First-principles data

## amorphous Co56Fe23B21
r2SCAN results
remark: a learned potential made the glass
specific mass: 8.02 g/cc

## amorphous Zr56Ti44
r2SCAN results
remark: a learned potential made the glass
gravimetric density: 5.788 g/cc
average number of nearest neighbors per atom: 12.04
bond length averaged over all bonds: 3.066 angstrom
ΔE_form: 0.139 eV atom⁻¹

## amorphous Ge23Te9.2S67.8
a learned potential results
specific mass: 2.722 g/cc
atomic number density: 32.632 atoms/nm³
average number of nearest neighbors per atom: 2.477

## amorphous Hf40Ta35Si25 oxide
r2SCAN+rVV10 results
remark: a learned potential made the glass
specific mass: 7.00 g/cc

## amorphous As27Ge27S26Se20
r2SCAN+rVV10 results
remark: a learned potential made the glass
specific mass: 4.00 g/cc

## amorphous Ge21Se63.2Te15.8
a learned potential results
specific mass: 4.269 g/cc
atomic number density: 30.132 atoms/nm³
average number of nearest neighbors per atom: 2.435

## amorphous (HfO2)0.689(TiO2)0.219(La2O3)0.093
r2SCAN+rVV10 results
remark: a learned potential made the glass
specific mass: 7.78 g/cc

## amorphous Hf0.63Al0.37O0.779N0.691
r2SCAN+rVV10 results
remark: a learned potential made the glass
gravimetric density: 7.982 g/cc
Young's modulus (Y): 163.574 GPa
average cation CN: 5.261
bond length averaged over all bonds: 2.049 angstrom
ΔE_form: -2.566 eV atom⁻¹